At the HSE06 level, the N–Ca complex (NO–CaZr) in m-ZrO2 (in its lowest form at each charge) (remark: the supercell may bias an open shell's anisotropy; not checked against measurements) shows a change in formation energy at a hydrostatic volume change of -1.5% (charge +2, Fermi level at the valence band top) of 244 meV, a change in formation energy at a hydrostatic volume change of +1.5% (charge +2, Fermi level at the valence band top) of -243 meV, a change in formation energy at -2% biaxial strain in the (001) plane (charge +2, Fermi level at the valence band top) of 84 meV, a change in formation energy at +2% biaxial strain in the (001) plane (charge +2, Fermi level at the valence band top) of -305 meV, a change in formation energy at -1% strain under uniaxial stress along [100] (charge +2, Fermi level at the valence band top) of 108 meV and a change in formation energy at +1% strain under uniaxial stress along [100] (charge +2, Fermi level at the valence band top) of -110 meV.
According to r²SCAN, interstitial oxygen in amorphous indium gallium zinc oxide (In:Ga:Zn = 1:1:2) (at a site where it rests at charge 0 as a peroxide ion, with O bonded to In at 2.17 Å, Zn at 2.25 Å, In at 2.31 Å, and O bonded to Zn at 1.95 Å, In at 2.12 Å, Fermi level at the conduction band minimum, against ½O2) (remark: a learned potential made the glass; not checked against measurements, and a related check on crystals missed; a single hole may be bound too weakly; one site in one model) has a formation energy (charge -1) of -0.27 eV.